First-principles data

Task: estimate the r2SCAN+rVV10 result for a Ga atom (in C2H6Ga; bonded to 2 C, and to 2 O of the surface) of reacted GaMe3 (split into C2H6Ga (on O) and CH3 (on Ga)) on clean β-Ga2O3(010) surface (adsorbed at an areal density of 0.73/nm²) (remark: the surface is metastable, as it has a lower form; other products may be lower).
Answer: minimum Ga–C bond length 1.94 angstrom, maximum Ga–C bond length 1.97 angstrom, shortest Ga(adsorbate)–O(surface) bond length 1.92 angstrom, max. Ga-O bond length (adsorbate-substrate) 2.00 angstrom and z coordinate relative to the highest non-hydrogen atom of the slab without adsorbate 1.5 angstrom

Q: What does r2SCAN+rVV10 give for a Ga atom (in C2H6Ga; bonded to 2 C, and to 2 F of the surface) of reacted GaMe3 (split into C2H6Ga (on Al and F) and CH3 (on Al)) on AlN(0001), with three F for every four top Al atoms (coverage 1.00 per nm²) (remark: the slab has an unscreened polarization field; other products may be lower)?
A: The minimum Ga–C bond length is 1.91 angstrom, the maximum Ga–C bond length is 1.96 angstrom, the shortest Ga(adsorbate)–F(surface) bond length is 1.99 angstrom, the max. Ga-F bond length (adsorbate-substrate) is 2.00 angstrom and the z coordinate relative to the highest non-hydrogen atom of the slab without adsorbate is 1.2 angstrom.

Q: What does r2SCAN+rVV10 give for a Ga atom (bonded to 3 C, and to O of the surface) of intact adsorbed GaMe3 on β-Si3N4(0001) with 6.0 OH and 6.0 NH per nm² (coverage 0.67 per nm²) (remark: the surface is metastable, as it has a lower form)?
A: The minimum Ga–C bond length is 1.97 angstrom, the maximum Ga–C bond length is 1.98 angstrom, the bond length between adsorbate Ga and surface O is 2.20 angstrom and the z coordinate relative to the highest non-hydrogen atom of the slab without adsorbate is 2.1 angstrom.

Task: estimate the r2SCAN+rVV10 result for a Ga atom (in C4H10Ga; bonded to 2 C, and to 3 Al of the surface) of reacted GaEt3 (split into C4H10Ga (on Al) and C2H5 (on Al)) on bare Al(111) surface (adsorbed at an areal density of 0.91/nm²) (remark: other products may be lower).
Answer: minimum Ga–C bond length 2.00 angstrom, maximum Ga–C bond length 2.01 angstrom, shortest Ga(adsorbate)–Al(surface) bond length 2.70 angstrom, max. Ga-Al bond length (adsorbate-substrate) 2.77 angstrom and z coordinate relative to the highest non-hydrogen atom of the slab without adsorbate 2.2 angstrom